- CaYHf8C3N7 in P2/m, (113) surface: r²SCAN (remark: on (113), N next to Y, H to Ca, N and Y) r2SCAN activation energy for dissociation of adsorbed NH3 0.52 eV, transition-state (TS) energy for NH3 splitting at the r2SCAN level -0.39 eV
- UCr4C4 in I4/m, (130) surface: r²SCAN (remark: on (130), N next to U, H to C and U) r2SCAN activation energy for dissociation of adsorbed NH3 0.88 eV, transition-state (TS) energy for NH3 splitting at the r2SCAN level -0.16 eV
- CaB6 in Pm-3m, (111) surface: r²SCAN (remark: on (111), nearest to B) r2SCAN activation energy for dissociation of adsorbed NH3 1.43 eV, dissociative adsorption barrier of gas-phase NH3 (r2SCAN) 0.56 eV, transition-state (TS) energy for NH3 splitting at the r2SCAN level 0.56 eV
- (010) orthorhombic barium zinc tin oxide Ba6ZnSnO2 surface in Imm2, no. 44: r²SCAN (remark: on (010), N next to Ba, H to Ba and O) r2SCAN activation energy for dissociation of adsorbed NH3 0.21 eV, transition-state (TS) energy for NH3 splitting at the r2SCAN level -0.29 eV
- (100) cubic CSc2Se surface in Fd-3m, no. 227: r²SCAN (remark: on (100), N next to Sc, H to C and Sc) r2SCAN activation energy for dissociation of adsorbed NH3 0.63 eV, transition-state (TS) energy for NH3 splitting at the r2SCAN level -0.31 eV
- (20-1) monoclinic intermetallic Ba3CuAg surface in C2/m, no. 12: r²SCAN (remark: on (20−1), nearest to Ba and Cu) r2SCAN activation energy for dissociation of adsorbed NH3 0.84 eV, dissociative adsorption barrier of gas-phase NH3 (r2SCAN) 0.30 eV, r2SCAN final-state (FS) energy of NH3 split into neighbouring adsorbates -1.40 eV, transition-state (TS) energy for NH3 splitting at the r2SCAN level 0.3 eV
- (100) cubic COSc2 surface in Fd-3m, no. 227: r²SCAN (remark: on (100), N next to Sc, H to C and Sc) r2SCAN activation energy for dissociation of adsorbed NH3 0.46 eV, transition-state (TS) energy for NH3 splitting at the r2SCAN level -0.32 eV
- La4Sn2NF in Pmn21, (120) surface: r²SCAN (remark: on (120), N next to La, H to La and N) r2SCAN activation energy for dissociation of adsorbed NH3 0.63 eV, transition-state (TS) energy for NH3 splitting at the r2SCAN level -0.32 eV
- (01-18) rhombohedral C3HfNTaTi2 surface in R3m, no. 160: r²SCAN (remark: on the second side of (01−18), N next to Hf, H to C and Hf) r2SCAN activation energy for dissociation of adsorbed NH3 0.80 eV, transition-state (TS) energy for NH3 splitting at the r2SCAN level -0.2 eV
- (101) monoclinic C3HfNTi3 surface in Pm, no. 6: r²SCAN (remark: on the HfTi3C2N2 side of (101), N next to Hf, H to C and Hf) r2SCAN activation energy for dissociation of adsorbed NH3 0.79 eV, transition-state (TS) energy for NH3 splitting at the r2SCAN level -0.14 eV
- (111) orthorhombic tantalum boride TaB surface in Cmcm, no. 63: r²SCAN (remark: on (111), N next to Ta, H to B and Ta) r2SCAN activation energy for dissociation of adsorbed NH3 1.03 eV, transition-state (TS) energy for NH3 splitting at the r2SCAN level -0.35 eV, r2SCAN final-state (FS) energy of NH3 split into neighbouring adsorbates -1.49 eV
- (100) monoclinic ordered Ca2Ge0.5Si0.5 surface in P21/m, no. 11: r²SCAN (remark: on (100), N next to Ca, H to Ca and Si) r2SCAN activation energy for dissociation of adsorbed NH3 0.63 eV, transition-state (TS) energy for NH3 splitting at the r2SCAN level -0.21 eV